monoclinic Cd₂Sn₂NAs₃ (C2) / PBEsol / min. optical phonon freq. at Γ (imag. as negative) 45.63 1/cm